DFT results

PBE0 run on Ba4Ga4SnSe12 [P-421c], on the r2SCAN+rVV10 structure finished: calculated least direct gap = 3.10 eV; vs experiment: band gap = 2.16 eV (tetragonal)
r²SCAN with spin-orbit coupling run on zinc-blende indium phosphide [F4̄3m], r2SCAN+rVV10 optimized structure finished: calculated least direct gap = 1.06 eV; vs experiment: band gap = 1.35 eV (cubic (-43m))